crystal; space group; case; functional; remark; calculated band gap [eV]; lab value
O4 Si1 Sn1; #173; -; TASK; -; 5.24; -
Ag2 Hf1 Li1 Na1 S4; #111; -; r2SCAN meta-GGA; -; 2.15; -
intermetallic TaNbCu3Al3; #99; -; HSEsol; -; 0.00; -
Ge5 S1 Se3 Te1; #160; +1% biaxial strain in the (0001) plane; HSEsol; -; 0.60; -
tin(IV) oxide (SnO2); #72; -; DD-PBE0+SOC; -; 4.29; SnO2 (rutile, P42/mnm): band gap 3.6 eV (single crystal)
Br5 I3 V4; #8; -; GW (G0W0 from r²SCAN); "not the ground state; doubtful: the step to a band edge, which was taken from another method's bands, may not hold here"; 3.35; -
indium gallium telluride InGaTe2; #123; at 6 GPa; AM05; -; 0.00; -
Cu2 Mg1 S4 Sb1; #121; -; vdW-DF3-opt1; -; 0.00; -
Cd3 Se2 Te1; #21; -; LC-ωPBE; -; 5.73; -
hafnium tungsten boride Hf2WB2; #127; on the lattice of Ta2WB2; BEEF-vdW; -; 0.00; -
Ag1 C2 Sb1 Ti4; #187; -; HSE06 hybrid DFT; -; 0.00; -
tantalum oxide Ta6O; #12; at 5 GPa; r2SCAN meta-GGA; -; 0.00; -
Al2 Mg2 Se3 Te2; #164; -; r²SCAN+D3(BJ); -; 2.25; -
Rb2NaInBr4; P2/m; -; r2SCAN meta-GGA; -; 3.16; -
intermetallic Ta2VCo; #71; -; r2SCAN meta-GGA; doubtful; 0.00; -
silver zinc indium oxide AgZn2InO4; #121; -3% uniaxial strain along [110]; PBEsol+U; -; 0.00; -
intermetallic TaPd2; #63; +0.8% biaxial strain in the (001) plane; DFT-LDA; -; 0.00; -
InAlN2; P3m1; at 5 GPa; WC; -; 1.01; Al0.5In0.5N (alloy, wurtzite, P63mc): optical gap 2.56 eV (film, sputtered on sapphire, degenerate n-type 10^20-10^21 cm-3, Burstein-Moss shifted)
Sr2TlInBr2Cl4; P1; -; HSE06 hybrid DFT; -; 4.39; -
Cs2KCuF6; Fm-3m; -2.4% biaxial strain in the (111) plane; evGW0@r²SCAN; -; 6.37; -
intermetallic TaRuAgNi; #47; -; SCAN; -; 0.00; -
Cd2ZnTe3; P3m1; +1% biaxial strain in the (0001) plane; B3LYP; -; 1.71; -
Mo3 Se4 Te4 W1; #156; +1.12% shear strain between [1-100] and [11-20]; DFT-LDA; -; 0.42; -
Hf2SnSSe5; Cm; +1% uniaxial strain along [010]; r²SCAN+rVV10; -; 0.27; -